## MgRuO3 (R-3), in the unit cell of MgFeO3
GGA-PBE results
mean nearest-neighbor separation: 1.938 Å
avg. NN distance at the Ru site (6 neighbors): 1.987 Å

## ScHO2 (Cmc2_1), at p = 2 GPa
rev-vdW-DF2 results
lowest ω_opt(Γ) (< 0 if imaginary): 171.3 cm⁻¹

## ordered GdGe0.5Si0.5 (Amm2), +1.6% equibiaxial strain in (001)
GGA-PBEsol results
longest Si–neighbour distance in the first coordination sphere: 2.584 Å
εzz (z normal to the (001) plane): -0.634 %

## Pt2CuAl (P4/mmm), +3.6% [001] uniaxial strain
EAM (force field) results
remark: doubtful: it relaxed to a cell whose proportions differ from the given one's by over 8%
elastic strain energy: 6.786 meV per atom
uniaxial stress (tension positive): 4.429 GPa

## Pt6ZnSn (P4/mmm)
MACE-MPA-0 (machine-learned potential) results
mean atomic volume: 15.9 A^3/atom

## HfWO5 (I4mm)
GGA-PBEsol results
remark: doubtful: it includes the strain energy of another functional's geometry
formation enthalpy: -2.60 eV atom⁻¹

## HfSeTe, two-dimensional crystal
MS2 results
calculated minimum direct energy gap: 0.703 eV

## Ti3HfCN3 (R3m)
GGA-PBEsol results
formation enthalpy: -1.66 eV atom⁻¹

## ordered Ge1.5Si0.5C (P3m1), at p = 1 GPa
GFN1-xTB (tight binding) results
near-Fermi-level density of states (DOS, window half-width ≈ 0.2 eV): 0.406 states/eV per atom

## In2SbBi (P4mm), +1.5% [100] uniaxial strain
PBE+D3(BJ) results
mean atomic volume: 28.5 A^3/atom

## NbSiC2 (P3m1)
GGA-PBE results
remark: doubtful: it includes the strain energy of another functional's geometry
formation enthalpy: 0.05 eV atom⁻¹

## BaTiO3 (Pm-3m)
LDA+SOC results
calculated energy gap: 1.80 eV
experiment: band gap 3.41 eV (thermal gap from high-temperature equilibrium conductivity (above 600 C), conductivity minimum vs PO2)

## HfTi2TaSi4 (Pmmm), at p = 8 GPa
r²SCAN results
mean atomic volume: 14.8 A^3/atom

## Cd3SeTe2 (P3m1)
DFT-LDA results
lowest ω_opt(Γ) (< 0 if imaginary): 28.36 cm⁻¹

## ordered TiS1.5Se0.5, two-dimensional crystal, in the unit cell of Hf2S3Se
r²SCAN results
ionization energy: 6.39 eV

## TiAlNb5Ru7 (Amm2), +1% [010] uniaxial strain
PET-OMAD-S (machine-learned potential) results
mean atomic volume: 15.0 A^3/atom